{"formula": "elemental silicon (Si)", "case": "Zn_Si-C_Si pair, charge -1, spin 1/2, about Cs symmetry, nucleus: Si with 3 Si at 2.33 to 2.37 Å and 1 Zn at 2.51 Å, with the most spin, mean of 2 alike", "xc": "PBEsol on HSE06 geometries", "net spin within the atom's Voronoi cell [electrons]": 0.145}
{"formula": "4H-carborundum", "case": "H_i-Mg_Si pair, 4H polytype, charge +1, spin 1, on the quasi-cubic site of Si, about Cs symmetry, nucleus: Si with 4 C at 1.85 to 1.88 Å, 1.85 Å from the atom with the most spin, mean of 2 alike", "xc": "HSE06", "net spin within the atom's Voronoi cell [electrons]": -0.002, "s contribution to the site's PAW-sphere spin magnetisation [electrons]": -0.003, "PAW-sphere p spin population of the atom [electrons]": -0.006, "atomic d spin population ρd (PAW sphere) [electrons]": 0.007}
{"formula": "monoclinic hafnium(IV) oxide", "case": "Nb_Hf, charge -1, spin 1, about C1 symmetry, nucleus: Hf with 7 O at 2.06 to 2.25 Å, 3.38 Å from the atom with the most spin", "xc": "r2SCAN on HSE06 geometries", "net spin within the atom's Voronoi cell [electrons]": 0.016}
{"formula": "β-Si3N4", "sg": "P63/m", "case": "B on Si's site next to C on Si's site, charge 0, spin 1/2, about C1 symmetry, nucleus: Si with 4 N at 1.72 to 1.73 Å, 1.72 Å from the atom with the most spin, the lower in isotropic coupling's size of 2 such", "xc": "PBEsol on HSE06 geometries", "net spin within the atom's Voronoi cell [electrons]": 0.011}